With r2SCAN+SOC, we obtain for intermetallic Pd2AuCu3 (P4/mmm, tetragonal) a calculated band-gap energy of 0.00 eV.

With r2SCAN meta-GGA, we obtain for ordered Mg0.8Cd0.2Se (R3m, rhombohedral) a harmonic mean of the directional hole effective masses of 0.526 m_0.